Compound & System & Method & Remark & Result \\
\hline
pristine (100) surface of TiN & reaction [C4H9O3P]H* + Ru(EtCp)(dmpd) → [C4H9O3P]Ru(EtCp)* + Hdmpd (Ru(EtCp)(dmpd) = (2,4-dimethylpentadienyl)(ethylcyclopentadienyl)ruthenium) at a full inhibitor layer of butylphosphonic acid (bound by BuPO3H2 → PC4H10O3* + ½ H2; 5.6 per nm²), less one molecule per cell,, 1.78 nm² supercell, gas pressure 10 Pa & transition-state theory on r²SCAN+rVV10 & not checked against measurements; from a constrained structure, not a true saddle; the final products' energy is unknown; with estimated vibrations & log₁₀ of the net reaction rate per surface site (s⁻¹) at 150 °C, side reactions ignored -44.0; log₁₀ of the net reaction rate per surface site (s⁻¹) at 250 °C, side reactions ignored -35.9; log₁₀ of the net reaction rate per surface site (s⁻¹) at 350 °C, side reactions ignored -30.3 \\
interstitial H near the Si(111)/SiO$_2$ interface & depth of 0.1 Å in amorphous SiO$_2$ from interface 2, 2 Si neighbor(s) in charge state +1, 1 Si neighbor(s) in charge state -1 & HISS & one site in one model; a metastable level in HSE06; the same calculation in HSE06 missed its lab check & trap energy E$_T$ − E$_V$ for the +1/0 transition, referenced to the Si valence band 1.13 eV; trap energy E$_T$ − E$_V$ for the 0/-1 transition, referenced to the Si valence band 1.16 eV \\
amorphous InGaZnO4 & O atom (bonded to 1 In, 1 Ga and 1 Zn; to 1 In, 1 Ga and 2 Zn without the defect; 2.64 Å from the defect) at an O vacancy (charge +2; the missing O was bonded to 2 Ga and 1 Zn; nearest metals Ga at 2.1 Å, Zn at 2.2 Å, Ga at 2.6 Å, Zn at 3.0 Å and In at 3.2 Å) & DFT (r2SCAN) & not checked against measurements; a learned potential made the glass; without the cell's charged background, about 0.2 eV higher per unit of positive charge; with the core hole its sign may differ & O 1s BE shift (initial state only) vs. mean O BE of the defect-free film 0.19 eV; initial-state contribution to the O 1s binding energy shift, referenced to the same atom with no defect present 0.28 eV \\
amorphous phase of In-Ga-Zn-O with 1:3:2 cation stoichiometry & Ga atom (bonded to 4 O at 1.81 to 1.93 Å), undefected host, quenched structure no. 3 & DFT (r2SCAN) & such values missed their lab check; a learned potential made the glass & quadrupole interaction constant C_Q of the ⁷¹Ga nucleus 20.5 MHz; asymmetry parameter η of the electric field gradient tensor 0.56 \\